optB88-vdW//r2SCAN+rVV10 run on clean W(110) surface, reaction [C5H4N]* + Ru(EtCp)2 → EtCp* + [C5H4N]Ru(EtCp)* (Ru(EtCp)2 = bis(ethylcyclopentadienyl)ruthenium) at a full inhibitor layer of pyridine (bound by pyridine → C5H4N* + ½ H2; 4.7 per nm²), less one molecule per cell,, slab cell with a surface area of 1.48 nm² (remark: not checked against measurements; from a constrained structure, not a true saddle) finished: transition-state energy relative to the separated reactants = 2.84 eV, surface reaction barrier starting from the adsorbed state = 4.01 eV
HISS run on m-HfO2, Cu_Hf center, net magnetization 1 μB (q = -2), 0 μB (q = -3) (remark: the host also self-traps holes; such values missed their lab check) finished: vertical emission energy for recombination of a valence band hole with the defect in charge state -3 = 3.79 eV, vertical photoionization energy for hole emission from charge state -2 = 6.19 eV
transition-state theory on HSE06-D3(BJ)//r2SCAN+rVV10 run on amorphous Ta2O5 film surface with an areal OH density of 4.7/nm², H2 adsorbed on a full inhibitor layer of acetylacetone (enol) (bound by Hacac + OH* → C5H7O2* + H2O; 3.1 per nm²), slab cell with a surface area of 1.27 nm² (remark: r2SCAN+rVV10 missed its lab check on layers' densities and losses; one patch of a glass that a learned potential made; the slab has a lower form) finished: Arrhenius activation energy for molecular desorption (250 °C) = 0.03 eV, log10(k_des/s⁻¹) for molecular desorption at 150 °C = 12.2, log10(k_des/s⁻¹) for molecular desorption at 250 °C = 12.3, log10(k_des/s⁻¹) for molecular desorption at 350 °C = 12.3, log10(k_des/s⁻¹) for molecular desorption at 450 °C = 12.3
HSE06 on r2SCAN geometries run on InGaZnO4 in the amorphous phase, O atom (bonded to 2 In and 1 Ga; 3.57 Å from the defect) at an O vacancy (charge 0; the missing O was bonded to 2 In and 1 Ga; nearest metals Ga at 1.7 Å, In at 1.9 Å, In at 2.7 Å, In at 3.5 Å and In at 3.6 Å) (remark: such values missed their lab check; a learned potential made the glass) finished: electric quadrupole coupling constant C_Q of the O-17 nucleus = 5.66 MHz